Simulation summary

Q: What does HISS give for Hf_Si–Fᵢ in α-quartz SiO₂ (spin magnetic moments of 1 and 0 μB in charge states 0 and -1, respectively, metastable in charge state -1) (remark: from an extrapolated curve; such barriers missed their lab check, and real ones can be far lower)?
A: The classical hole-capture energy barrier from the crossing of the configuration-coordinate curves, initial charge -1 is 0.14 eV.

Task: estimate the DD-r²SCAN result for Ga_Al–V_O in alpha-Al₂O₃ [#167] (net spin moment: 1 μB for charge -1, 0 μB for charge -2) (remark: such barriers missed their lab check, and real ones can be far lower).
Answer: classical barrier for electron capture at charge state -1 (configuration-coordinate diagram) 0.00 eV and activation barrier for capture of an electron at charge -1, Marcus model 0.00 eV